NbSiC2 (space group P3m1), Zr substituting for Nb (site 2 of 3), 1 in 9; r2SCAN meta-GGA; DOS within ~0.4 eV of EF 0.317 states/eV per atom